Formula  Space group  Functional  Formation energy per atom [eV per atom]
Sr2CdGe2OS6  P-421m  HSE06+D3  -1.40